Computed values

Compound; Case; Theory; Remark; Formation energy of the added O (relative to O2 at 0 K, uncorrected) [eV]
short-circuited W(110)/Pca2_1-Hf₀.₅Zr₀.₅O₂(001)/W(110) heterostructure; 8 cation planes thick, ordered alloy, bcc W strained to fit the film, abrupt single-domain model, polarization counted from cubic fluorite, polarized from bottom to top, with one added O atom between cation planes 7 and 8 from the bottom, one per 79 Å², neutral cell; PBEsol with a finer k-mesh on r²SCAN+rVV10 geometries; not checked against measurements; -2.40